Computed values

compound  system  functional  remark  result
Al(CH3)3 adsorbate on Al/Ni-terminated NiAl(110) with a preadsorbed iPr-dad density of 1.2 nm⁻²  1.64 nm² cell, iPr-dad: 1,4-diisopropyl-1,4-diazabutadiene  rev-vdW-DF2  this method missed its lab check on clean surfaces  adsorption energy (negative values indicate binding) -1.02 eV
amorphous In-Ga-Zn oxide (In:Ga:Zn = 2:3:1)  In atom (bonded to 5 O at 2.09 to 2.21 Å), defect-free, quenched sample 7  r2SCAN meta-GGA  such values missed their lab check, which had only other elements; a learned potential made the glass  ¹¹⁵In C_Q 264 MHz; EFG asymmetry parameter η 0.69